| Crystal | Space group | System | expt. | Method | Remark | Surface energy [J/m²] |
|---|---|---|---|---|---|---|
| MgNi2Ga | Fm-3m | (110) slab, 8.3 Å thick layer | - | MACE-MPA-0 (machine-learned potential) | - | 1.2 |
| cubic sodium thiophosphate | - | (001) slab, 13.8 Å thick layer | - | PET-OMat-S+D3(BJ) (machine-learned potential) | - | 0.5 |
| Zr2N | P42/mnm | (100) surface, 5.4 Å film | - | DFT-PBEsol | - | 2.5 |
| Sc2AlN3 | C2/m | (100) surface, 13.8 Å film | - | DFT-PBEsol | - | 3.1 |
| CuIn4 | Ccce | (110) slab, 11.0 Å thick layer | - | DFT (LDA) | doubtful: it includes the strain energy of another functional's geometry | 0.7 |
| PbSn3O8 | Cmmm | (010) slab, 10.3 Å thick layer | - | DFT-PBEsol | - | 1.0 |
| In3Al2P5 | R3m | (11-20) surface, 4.1 Å film | - | PET-MAD-S 1.6 (machine-learned potential) | - | 0.6 |
| stishovite (SiO2) | P42/mnm | (100) surface, 12.6 Å film | SiO2 (phase not stated): mean surface energy 0.2577 J/m² (powder, filler surface in air, sum of dispersion and polar components, gravimetric wetting measurement) | BKS (force field) | - | 3.0 |
| MnSiSb2 | P3m1 | (11-20) slab, 5.9 Å thick layer | - | vdW-DF2 | doubtful: it includes the strain energy of another functional's geometry | 0.4 |
| eta carbide (Fe2C) | - | (001) slab, 5.6 Å thick layer | - | DFT-PBE | doubtful: it includes the strain energy of another functional's geometry | 2.6 |
| ordered Ta0.5Nb0.5N | P-6m2 | (11-20) slab, 4.4 Å thick layer | - | DFT-PBE | - | 3.0 |
| hcp platinum | - | (11-20) slab, 8.3 Å thick layer | Pt (Fm-3m): mean surface energy 2.28 J/m² (solid at melting point) | MEAM (force field) | - | 2.1 |
| NbRu3Al2 | Cmmm | (010) slab, 12.7 Å thick layer | - | DFT-PBEsol | - | 2.4 |
| SrPb | Cmcm | (010) slab, 18.6 Å thick layer | - | PW91 | doubtful: it includes the strain energy of another functional's geometry | 0.3 |
| ordered Mg0.5Zn0.5O | I41/amd | (001) slab, 8.6 Å thick layer | - | DFT-PBEsol | doubtful: it includes the strain energy of another functional's geometry | 0.9 |
| Ti2Ag | I4/mmm | (110) slab, 12.1 Å thick layer | - | DFT (LDA) | - | 2.2 |
| cristobalite-type germanium dioxide | P41212 | (001) slab, 7.3 Å thick layer | - | PBE+D3(BJ) | - | 1.6 |
| alpha-molybdenum monoboride | - | (110) slab, 6.6 Å thick layer | - | PET-MAD-S 1.6 (machine-learned potential) | - | 2.7 |
| tantalum tetratelluride | P4/mcc | (100) slab, 13.2 Å thick layer | - | DFT (LDA) | doubtful: it includes the strain energy of another functional's geometry | 0.3 |
| iron | Fm-3m | (001) slab, 18.7 Å thick layer | Fe (δ, Im-3m): mean surface energy 2.08 J/m² (solid at melting point) | WC | doubtful: it includes the strain energy of another functional's geometry | 3.8 |
| magnesium metagermanate ilmenite | - | (0001) slab, 13.8 Å thick layer | - | PBE+rVV10L | doubtful: it includes the strain energy of another functional's geometry | 1.2 |
| tetragonal zirconia | - | (100) slab, 9.1 Å thick layer | ZrO2 (tetragonal, P42/nmc): mean surface energy 0.9 J/m² (powder, nanostructure, surface enthalpy, nanocrystalline, area from XRD crystallite size, oxide melt solution calorimetry) | DFT (r2SCAN) | doubtful: it includes the strain energy of another functional's geometry | 1.6 |
| CoFe | P-6m2 | (11-20) surface, 6.2 Å film | - | DFT-PBE | - | 2.1 |
| wurtzite boron phosphide | P63mc | (11-20) slab, 4.7 Å thick layer | - | DFT (LDA) | - | 2.1 |